First-principles data

[LDA] Al3CuNi (R3m, #160), (11-20) face, 4.2 Å film (remark: doubtful: it includes the strain energy of another functional's geometry): γ_surf = 1.64 J m-2
[MS-B86bl] ScAgCuAl (F-43m): DOS near EF (about ±0.4 eV) = 0.397 states/eV per atom
[MACE-MPA-0 (machine-learned potential)] pyrochlore Sn2Lu2O7, Ti-for-Lu substitution, 1 in 8: energy of substitution = 3.16 eV
[r2SCAN+D3(BJ)] ordered TiW0.5Mo0.5S4 (Pmm2, #25), neutral S vacancy defect (next to 2 Mo and 1 Ti), 24-atom cell: average outward displacement of the defect's nearest neighbors = 0.163 Å, largest host-atom relaxation distance = 0.481 Å
[r²SCAN] Au2Nb3 (I4/mmm, #139), Li-for-Au substitution, 1 in 10: DOS near EF (about ±0.4 eV) = 0.615 states/eV per atom
[r2SCAN+rVV10] SrGe2I6 (C2/m, #12), sheet, 2 layers: computed minimum direct energy gap = 2.658 eV
[HSE06] Ca2Pt3InAl4 (P-4m2): bulk modulus B = 97 GPa
[PBEsol] NiFeTi4, (110) film, about 8 Å thick, with Co for the outermost Fe: work function = 4.09 eV
[PBEsol] GaAuNi2 (Pmma, #51): DOS near EF (about ±0.2 eV) = 0.530 states/eV per atom, VRH shear modulus G = 47.88 GPa, polycrystalline Young's modulus (Hill) = 132.4 GPa, Hill-averaged Poisson ratio = 0.383, longitudinal wave velocity of the polycrystalline aggregate = 4.481 km/s, vt (polycrystal) = 1.954 km/s
[MACE-MPA-0 (machine-learned potential)] ordered Sc0.625In0.25Al0.125N (C222, #21), O-for-N substitution (next to 1 Al, 1 In and 4 Sc), 1 in 16: energy of substitution = -3.07 eV
[PBEsol] Cu3Al (P63/mmc), (10-10) surface, 8.9 Å film (remark: doubtful): work function = 4.57 eV
[PBEsol] CuBaO2 (P3121, #152): elastic stiffness c33 = 123.1 GPa, elastic stiffness c44 = 34.22 GPa, Hill-averaged Poisson ratio = 0.340, longitudinal wave velocity of the polycrystalline aggregate = 4.514 km/s, vt (polycrystal) = 2.220 km/s, elastic Debye temperature θD = 295.5 K
[HSE06] Al2FeLiO6 (C2/m, #12) (remark: not the ground state): volume per atom = 10.2 A^3/atom
[r²SCAN] Al2LaSi2 (Fmmm, #69): DOS near EF (about ±0.4 eV) = 0.499 states/eV per atom
[HSE06] hexagonal WC, Ti-for-W substitution, 1 in 18: energy of substitution = 0.41 eV
[r²SCAN] CsCl-type PdMn, Fe-for-Mn substitution, 1 in 16 (remark: doubtful): net magnetic moment of the simulation cell (spin only) = 0.682 Bohr magnetons
[PBEsol+DMFT] RhPt3 (Pm-3m), (111) surface, 4.5 Å film: largest paramagnetic-state d-shell local moment at long times = 0.349 Bohr magnetons, max. instantaneous d moment = 1.351 Bohr magnetons, quasiparticle mass enhancement 1/Z = 1.146
[PBEsol] ordered Cd0.25Zn0.75S0.5Se0.5 (Cm, #8), (010) face, 9.9 Å film: γ_surf = 0.42 J m-2
[HISS] LiPoO2Br (P21/m), (001) surface, 7.2 Å film: computed minimum direct energy gap = 3.400 eV
[HSE06] KH2MnPO5 (Pmn21, #31), (100) face, 8.5 Å film (remark: not the ground state): largest atomic spin magnetic moment = 4.605 Bohr magnetons
[WC] Rh2RuZr3 (P4/mmm, #123), neutral antisite Rh on the Ru sublattice, 24-atom cell: DOS near EF (about ±0.4 eV) = 0.853 states/eV per atom
[SCAN] Zr2RuPtGe2 (Pmc21) (remark: doubtful: it includes the strain energy of another functional's geometry): formation energy from the elements = -1.05 eV per atom
[r2SCAN+D3(BJ)] PdAuSn4 (P4/mmm): DOS near EF (about ±0.4 eV) = 0.394 states/eV per atom
[r²SCAN] Tl2CO3 (C2/m, #12), (001) face, 12.8 Å film: γ_surf = 0.13 J m-2
[r²SCAN] InPdSr (Pnma, #62), (001) face, 4.2 Å film: work function = 2.51 eV
[B3LYP] ZrHf5S2Se10 (P1, #1) (remark: doubtful: it includes the strain energy of another functional's geometry): mixing energy relative to Zr3SSe5 and Hf3SSe5 in the P31m structure = 0.207 meV/atom
[MGGAC] AlLa2Mg (P4/mmm, #123), Si-for-Al substitution, 1 in 8: DOS near EF (about ±0.4 eV) = 0.662 states/eV per atom
[r2SCAN+rVV10] ordered Sr0.5Ca0.5CrO4 (I-4m2, #119), neutral O vacancy defect (site 2 of 2), 36-atom cell, from the pure elements (remark: doubtful: it includes the strain energy of another functional's geometry): defect formation energy = 4.06 eV
[HSE06] Cu2BeI4 (I-42m, #121): computed E_gap = 3.65 eV
[HSE06] Y5RuCu4 (P4/mmm), (101) surface, 10.0 Å film (remark: doubtful: it includes the strain energy of another functional's geometry): γ_surf = 1.44 J m-2
[HSEsol] BiSrO2Br (P21/m, #11), (010) face, 10.6 Å film (remark: doubtful: it includes the strain energy of another functional's geometry): γ_surf = 0.52 J m-2
[r²SCAN] Sn2Pb2MgS5 (R3m, #160), P-for-S substitution (site 3 of 5), 1 in 15: cell parameter a = 4.028 Å, unit cell dimension c = 51.20 Å, average of the 6 shortest interatomic distances from the doping site = 2.775 Å, relative change in mean atomic volume = -0.310 %